Calculated properties

Task: estimate the DFT (r2SCAN) result for Zr substituting for La in NaLaFeWO6 in P21 (1 in 4).
Answer: substitution energy 1.8 eV

Task: estimate the hybrid DFT (HSE06) result for the Ta_{Cu}^{0} defect in triclinic Ta5Cu4Ge4 in P-1 (26 atoms per supercell, pure elements as reference) (remark: doubtful: it includes the strain energy of another functional's geometry).
Answer: formation energy 1.6 eV

Task: estimate the r2SCAN+D3(BJ) result for orthorhombic Ba3Au4(010) in Immm (slab thickness = 11.7 Å) (remark: doubtful: it includes the strain energy of another functional's geometry).
Answer: surface energy 0.7 J/m²

Q: What does DFT (r2SCAN) give for a (100) film of CaAu2In2 (about 9 Å thick (on the ordered crystal's own axes), with Si for the outermost In)?
A: The density of states within about 0.2 eV of the Fermi level is 0.432 states/eV per atom.

Task: estimate the r2SCAN+D3(BJ) result for tetragonal trilithium niobate(100) in I4/mmm (slab thickness = 8.2 Å).
Answer: electron affinity 3.1 eV

Q: What does DFT (PBEsol) give for a neutral Al vacancy in a sheet of AlSCl (36-atom cell)?
A: The largest spin moment on one atom is 0.460 μB.

Q: What does LAK give for triclinic Mg5Pt2 in P-1?
A: The density of states within about 0.4 eV of the Fermi level is 0.346 states/eV per atom.

Q: What does DFT (r2SCAN) give for YNiGa2 in Cmcm?
A: The bulk modulus is 100 GPa.

Task: estimate the vdW-DF-cx result for the Ru_{Fe} defect in L12 Fe3Ge (1 out of 24) (remark: doubtful).
Answer: net spin moment of the cell 51.25 μB

Task: estimate the DFT (PBEsol) result for the V_{H}^{0} defect (site 1 of 2) in orthorhombic K4H3Cl in Cmmm (cell size N_atoms = 48).
Answer: net spin moment of the cell 1 μB and largest spin moment on one atom 0.025 μB

Task: estimate the vdW-DF2 result for trigonal dilithium hexafluorozirconate(11-20) (slab thickness = 7.5 Å).
Answer: ionization energy 8.1 eV

Task: estimate the MACE-MPA-0 (machine-learned potential) result for tetragonal Hf4MoPd in P4/mmm.
Answer: lowest optical phonon at the zone centre (negative if imaginary) 48.05 cm⁻¹